DFT results

MnNbI4 (P2/m, No. 10)
functional: r2SCAN+U+rVV10
E_f: -0.64 eV/atom

FeRhS4 (P2_1/c, No. 14)
functional: r²SCAN
E_f: -0.48 eV/atom

LiAg2F4 (C2/c, No. 15)
functional: r²SCAN
E_f: -1.78 eV/atom

NdCuZnP2 (P2/m, No. 10)
functional: GGA-PBE
E_f: -0.77 eV/atom

C4S4F6 (P-1, No. 2)
functional: r2SCAN+D4
E_f: -0.82 eV/atom

Cs2LiYSb2 (P-4m2, No. 115)
functional: r²SCAN
E_f: -0.91 eV/atom

Rb3CrO3 (P6_3/mcm, No. 193)
functional: r²SCAN
E_f: -1.66 eV/atom

SrCaVO4 (P4/nmm, No. 129)
functional: r2SCAN+U
E_f: -3.02 eV/atom

MgPtH6 (Fm-3m, No. 225)
functional: r²SCAN
E_f: -0.10 eV/atom

R-MnO2
functional: r2SCAN+U+rVV10
E_f: -1.83 eV/atom
measured: formation enthalpy -520.1 kJ/mol (orthorhombic, 298 K)

Sc2BrCl2 (C2/m)
functional: r²SCAN
E_f: -1.86 eV/atom

CsPd3TlPb4 (P6/mmm, No. 191)
functional: r²SCAN
E_f: -0.26 eV/atom